Crystal	Case	Functional	Remark	log10 uptake rate on Co(0001) minus log10 uptake rate on SiO2 at 150 °C	log10 uptake rate on Co(0001) minus log10 uptake rate on SiO2 at 250 °C	log10 uptake rate on Co(0001) minus log10 uptake rate on SiO2 at 350 °C
clean Co(0001) vs. amorphous SiO2 with 4.1 OH/nm²	initial uptake of isopropoxodimethylaluminium with no inhibitor, precursor partial pressure 10 Pa	transition-state theory on r2SCAN+rVV10 (no better than guessing on published processes)	this method missed its lab check on sticking probabilities; first steps on ideal surfaces, not a film's selectivity; one patch of a glass that a learned potential made; the reference surface relaxed to a lower form; the slab has a lower form; this approach missed its lab check on selectivity; uptake on SiO2 may be too high	0.0	0.0	0.0